DFT results

SrCaAg2Bi2 (P-3m1) / r2SCAN+rVV10 / Sr 4d partial density of states at the Fermi level per eV per Sr atom: 0.023 / Ca 3d partial density of states at the Fermi level per eV per Ca atom: 0.039 / Ag 4d partial density of states at the Fermi level per eV per Ag atom: 0.004 / Bi 6s partial density of states at the Fermi level per eV per Bi atom: 0.003 / Bi 6p partial density of states at the Fermi level per eV per Bi atom: 0.014
Ca5Ag2Cd (I4/mcm) / r²SCAN / number of electrons in occupied 4d states per Ag atom: 9.9 / centre of gravity of the occupied Ag 4d states with respect to the Fermi energy: -5.16 eV / number of electrons in occupied 4d states per Cd atom: 10 / centre of gravity of the occupied Cd 4d states with respect to the Fermi energy: -8.84 eV